First-principles data

At the r2SCAN level, ZnGa2SiAs4 (I-42m) shows a volume per atom of 22 A^3/atom.
According to r2SCAN, Nb4GaGeC2 (P-6m2) has a volume per atom of 14 A^3/atom.
At the the study of a defect (r²SCAN+rVV10, against HSE06's band edges) level, a Sr substitutional on In in InGa2As3 (Cc) shows a defect formation energy E_f (EF at midgap, most favorable chemical potentials) of 2.48 eV and a ΔHf of the defect at EF = E_VBM + Eg/2 on its energetically preferred site, in its most favorable growth limit of 2.48 eV.
According to r2SCAN, the (011) facet of BiMg2VO6 (Pnma) has a surface energy of 0.9 J m-2.
According to r²SCAN+rVV10, AgMgF3 (Pnma) has a net magnetic moment μ of 0.0 μB/atom.
According to r2SCAN, TaBe3 (R-3m) (no spin) has a density of 8.32 g cm⁻³, a crystal binding energy relative to isolated atoms of 5.10 eV per atom and an electronic density of states at the Fermi level N(EF) of 0.251 per eV per atom. Experiment gives TaBe3 (R-3m) a density of 8.345 g/cm³ (X-ray density).
According to r2SCAN, LaPd2As2 (I4/mmm) has a density of 8.51 g cm⁻³, an energy above the lowest-energy combination of other phases of 24 meV per atom, a crystal binding energy relative to isolated atoms of 4.56 eV per atom and an electronic density of states at the Fermi level N(EF) of 0.30 per eV per atom.
According to r2SCAN, defect chalcopyrite zinc aluminum telluride has a density of 4.81 g cm⁻³, an energy above the lowest-energy combination of other phases of -15 meV per atom and a crystal binding energy relative to isolated atoms of 3.11 eV per atom. Experiment gives it a density of 4.91 g/cm³ (chalcopyrite type, experimental density).
At the r2SCAN level, the (112) facet of Ho2PtGa8 (P4/mmm) shows a surface energy of 0.9 J m-2.
According to PBEsol, the (001) facet of ε-Ag3Sn (Pmmn) has a surface energy of 0.8 J m-2.
According to r²SCAN+rVV10, tribarium tungstate (Fm-3m) has an E_f of -2.9 eV per atom.
According to B3LYP, Ba7CaW8O32 (I-4) has a density of 6.05 g cm⁻³ and an energy above the lowest-energy combination of other phases of 11 meV per atom.
According to r2SCAN, the (111) facet of Bi2MoO6 (Cmce) (remark: perhaps lowered by a distortion) has a surface energy of 0.5 J m-2.
According to PBEsol, the (10-12) facet of Zr5Al3N (P6_3/mcm) has a surface energy of 2.0 J m-2.
According to r2SCAN, the (120) facet of NbFeGe (P-62m) has a work function of 3.8 eV.
According to r2SCAN, the (10-12) surface of CdAs2O6 (P-31m) (on: cation) has a NH3 adsorption energy at a metal or metalloid cation site of -1.39 eV.
According to r²SCAN+U, Cd2Mn3O8 (C2/m) has a calculated electronic band gap of 1.8 eV.
At the band alignment in G0W0 (on r²SCAN's bands) level, the (01-12) facet of Rb2LiGaF6 (R-3m) shows an E_vac − E_VBM (G0W0, lowest-energy surface) of 10.21 eV and a depth of the G0W0 conduction band minimum below the vacuum level at the most stable surface of -1.35 eV.
According to r²SCAN+rVV10, C2HCl5 (P2_1/c) has a compression modulus of 11 GPa.
At the r²SCAN+rVV10 level, the (010) facet of In5As3Se3 (Cm) shows an ionization potential of 5.8 eV.
At the r²SCAN+rVV10 level, Zr10Sn3Bi3 (P-62m) shows a density of 8.54 g cm⁻³, an energy above the lowest-energy combination of other phases of 7 meV per atom, a crystal binding energy relative to isolated atoms of 5.43 eV per atom and an electronic density of states at the Fermi level N(EF) of 0.62 per eV per atom.
According to a fit to the RPA's screening (on r²SCAN's bands), CdInSbTe (R3m) has a screening wave vector of 1.10 Å⁻¹.
According to r²SCAN+U, Al in an interstitial position in HoY3Fe4Ge8O28 (P1) (remark: with one Fe atom pushed out of its site, with the framework broken) has a binding energy (BE) of one additional Al atom of 2.97 eV.
At the the study of adsorption in HSE06 (starting from r²SCAN+rVV10's structures) level, the (11-20) surface of Cu4S3I (P3m1) (slab: large) shows a HSE06 adsorption energy of CO of -0.50 eV.
According to r²SCAN+rVV10, a neutral Se-site vacancy in CdGa4Sb4Se (R3m) (Se-rich conditions) has an E_form of 2.9 eV.
According to the study of adsorption in HSE06+D4 (starting from r²SCAN's structures), the (10-14) facet of B6C (R-3m) has an O adsorption energy (HSE06+D4) of -1.92 eV.
At the r2SCAN level, Ca2NbO4Cl (Pbcm) shows a volume per atom of 17 A^3/atom.
At the the study of adsorption in HSE06 (starting from r²SCAN+rVV10's structures) level, the (0001) facet of Bi2GeS4 (R-3m) (remark: at this coverage) shows a HSE06 ΔE_ads(H) of 0.98 eV.
At the r2SCAN level, a neutral Ta-site vacancy in Sr2TaN3 (C2/c) shows a change in total cell magnetization due to one vacancy of 1 μ_B.
At the the study of a molecule's splitting in DFT (r²SCAN, on a path from the gas that only a learned potential relaxed) level, the (101) facet of YPdSn (Pnma) (remark: on (101)) shows a ΔE‡_diss from H2S(g) (r²SCAN) of 0.00 eV.
According to r²SCAN+U, Li2FeScO4 (I-4m2) has a density of 3.90 g cm⁻³ and an energy above the lowest-energy combination of other phases of 10 meV per atom.
At the r2SCAN level, WC-type TaC (P-6m2) (no spin) shows a calculated electronic band gap of 0.0 eV.